## hexagonal PdAuAg6 (space group #187), Zn_Au defect, 1 in every 6 substituted
HSE06 results
energy of substitution: 0.01 eV

## orthorhombic HfIrAl2 (space group #63), Ni_Ir defect, 1 in every 8 substituted
HSE06 results
energy of substitution: 0.91 eV

## sulvanite-type copper vanadium selenide
r2SCAN results
formation enthalpy: -0.58 eV atom⁻¹

## trigonal Sc2Au3In (space group #164), (10-10)-oriented surface, d_slab = 4.1 Å
r2SCAN results
D(E) averaged from about 0.2 eV below to about 0.2 eV above EF: 0.815 states/eV per atom

## tetragonal HfNi2B2 (space group #139), Zr_Hf defect, 1 in every 5 substituted
r2SCAN results
energy of substitution: 0.05 eV

## Cd2Zn2Se3Te (space group C2), Bi substituting for Te, 1 in 4
r2SCAN+rVV10 results
remark: doubtful
net μ_spin per cell: 0.333 μ_B
maximum local spin moment: 0.089 μ_B

## trigonal ordered AlAs0.5Sb0.5 (space group #156), (11-20)-oriented surface, d_slab = 8.3 Å
vdW-DF3-opt1 results
VBM depth below vacuum: 5.29 eV

## hexagonal VW2CN2 (space group #187), (11-20)-oriented surface, d_slab = 5.7 Å
PBEsol+DMFT results
maximum dynamically screened moment of a d shell in the paramagnetic state: 0.350 μ_B
highest instantaneous on-site magnetic moment of the d electrons: 1.780 μ_B
quasiparticle mass enhancement: 1.133

## hexagonal LaRh6Ge3As (space group #187), Al_Ge defect, 1 in every 9 substituted
HSEsol results
D(E) averaged from about 0.4 eV below to about 0.4 eV above EF: 0.256 states/eV per atom

## tetragonal RuPtNi2 (space group #123), (110)-oriented surface, d_slab = 5.6 Å
LDA results
remark: doubtful: it includes the strain energy of another functional's geometry
E_surf: 2.89 J m-2

## tetragonal Tl5Te3 (space group #140)
r2SCAN results
lattice parameter along the a axis: 9.040 Å
unit cell dimension c: 12.88 Å
measured: a = 8.92, c = 12.61 Å (tetragonal)

## orthorhombic FeSc2Si2 (space group #71)
HISS results
calculated bandgap: 0.00 eV